RuCuZn2 (Fm-3m, No. 225), (110) surface, thickness t = 4.2 Å by DFT (PBEsol) → surface energy 1.59 J/m²
Nb4CoAs (P4/mcc, No. 124), neutral Co_Nb center, 24-atom supercell by DFT (PBEsol) → electronic density of states near the Fermi level (within about 0.4 eV) 0.871 states/eV per atom
Mg3Cd3Zn2O8 (C2/m) by evGW0@r2SCAN → calculated largest Eg near the Fermi energy 2.950 eV, calculated occupied-unoccupied gap 2.950 eV
Al6As5Sb (R3, No. 146), Sn_Sb center, 1 out of 4 by DFT-LDA (remark: doubtful) → net spin magnetic moment per cell 0.009 μ_B, maximum local spin moment 0.002 μ_B
y-Y2Si2O7, Sb_Si center (site 1 of 2), 1 out of 8 by HISS → calculated largest Eg near the Fermi energy 2.903 eV, calculated occupied-unoccupied gap 2.646 eV, net spin magnetic moment per cell 1 μ_B, maximum local spin moment 0.165 μ_B
MnCoS2 (P-4m2, No. 115), nanosheet, 2-layer-thick film by PBEsol+DMFT → maximum long-time d-shell magnetic moment in the paramagnetic phase 0.784 μ_B, max. instantaneous d moment 2.171 μ_B, mass enhancement m*/m 1.745
Sr2PdGa3 (P-6m2, No. 187), (11-20) surface, thickness t = 8.7 Å by DFT (r2SCAN) → avg. NN distance rNN 2.721 angstrom, film thickness t from the outermost nuclear positions 6.669 angstrom, shortest nearest-neighbor distance 2.413 angstrom
Ta6Nb (R-3, No. 148), neutral Va_Nb center, Ta-rich environment, 35 atoms per supercell by PET-OMAD-S (machine-learned potential) → formation energy 2.96 eV